Computed values

* Ag1 Sn1 Th1 (P6$_{3}$/mmc): DFT (r2SCAN) electronic density of states N(E$_{F}$) with SO coupling 0.53 per eV per atom